DFT results

| Crystal | Symmetry | Case | Functional | Remark | Surface energy per unit area [J/m2] |
|---|---|---|---|---|---|
| LiLu(NO3)4(1 0 0) slab | P1, #1 | - | r2SCAN | - | 0.12 |
| MnPdPt2 | P4/mmm | (212) surface | r2SCAN | - | 1.87 |
| CoCuBe | P4/mmm | (001) surface | PBEsol | - | 1.98 |
| Mn4GaGe(10-13) slab | P-6m2, #187 | - | r2SCAN | - | 1.40 |
| orthorhombic perovskite BaPbO3(0 0 1) slab | - | - | r2SCAN | - | 0.97 |
| BaReO3(2 1 1) slab | Pm-3m, #221 | - | r2SCAN | - | 1.46 |
| Sr4Ca4Ti3Ge5O24(1 0 -1) slab | P1, #1 | - | r2SCAN | - | 1.34 |
| Fe5Ta3O15 | C2/c | (10-1) surface | r2SCAN | - | 0.89 |
| Mn2Co4SiAs(1 0 3) slab | I41/amd, #141 | - | r2SCAN | - | 2.15 |
| Si2B11P(4 0 -1) slab | Cm, #8 | - | r2SCAN | may be polar | 2.91 |
| SnNbO3F(1 0 0) slab | Cc, #9 | - | r2SCAN | - | 0.53 |
| LaFe2Si2(1 0 5) slab | I4/mmm, #139 | non-spin-polarized | PBEsol | - | 1.85 |